With DFT (PBEsol), we obtain for the strontium zirconium lead oxide Sr2ZrPbO6 in #123 (remark: doubtful) a hole effective mass (harmonic mean over directions) of 0.655 mₑ.

With DFT (PBE), we obtain for Ga2CS in #160 (-2% uniaxial strain along [0001]) a hole effective mass (harmonic mean over directions) of 0.283 mₑ, an E_strained − E_unstrained of 2.353 meV atom⁻¹ and a uniaxial stress (+ tensile, − compressive) of -2.357 GPa.

With DFT (PBEsol), we obtain for the magnesium tin zinc oxide Mg4SnZnO6 in #10 (at 4 GPa) a hole effective mass (harmonic mean over directions) of 1.550 mₑ.

Calculations on W4S5Se3 in Pm (+2% biaxial strain in the (001) plane) with PBE+D3(BJ) yield a hole effective mass (harmonic mean over directions) of 0.641 mₑ, an E_strained − E_unstrained of 11.57 meV atom⁻¹ and an average in-plane stress (σxx + σyy)/2 (tensile > 0) of 5.065 GPa.

Calculations on the magnesium cadmium sulfide Mg3CdS4 in #215 (-4.5% biaxial strain in the (111) plane) with DFT (PBEsol) yield a hole effective mass (harmonic mean over directions) of 0.576 mₑ, an E_strained − E_unstrained of 31.08 meV atom⁻¹ and an average in-plane stress (σxx + σyy)/2 (tensile > 0) of -4.845 GPa.

With DFT (r2SCAN), we obtain for the strontium zirconium tin oxide Sr3Zr2SnO9 in #123 (at 4 GPa) a hole effective mass (harmonic mean over directions) of 1.325 mₑ.

Calculations on zincblende AlSb with DFT (r2SCAN) yield a hole effective mass (harmonic mean over directions) of 0.199 mₑ. Experiment gives it a hole mass of 0.4 m_e (zincblende, 300 K).

Calculations on the sodium manganese oxide NaMnO2 in #2 (at 4.5 GPa) with DFT (PBE) (remark: doubtful) yield a hole effective mass (harmonic mean over directions) of 3.176 mₑ.

With PBE+D3(BJ), we obtain for HfZrS2Se2 in #156 (+2.4% biaxial strain in the (0001) plane, other dimensions held) a hole effective mass (harmonic mean over directions) of 0.606 mₑ, an E_strained − E_unstrained of 11.42 meV atom⁻¹ and an average in-plane stress (σxx + σyy)/2 (tensile > 0) of 3.317 GPa.

Calculations on Ca3SiSe in Imma (-3% biaxial strain in the (001) plane) with DFT (r2SCAN) yield a hole effective mass (harmonic mean over directions) of 0.645 mₑ, an E_strained − E_unstrained of 8.189 meV atom⁻¹ and an average in-plane stress (σxx + σyy)/2 (tensile > 0) of -1.479 GPa.

With DFT (r2SCAN), we obtain for the titanium zirconium oxide TiZrO4 in #65 (on the lattice of HfZrO4) a hole effective mass (harmonic mean over directions) of 2.089 mₑ.

Calculations on 33R-SiC with GFN1-xTB (tight binding) yield a hole effective mass (harmonic mean over directions) of 0.927 mₑ. In experiments on SiC (4H, P63mc), the hole mass is 1 m_e (300 K).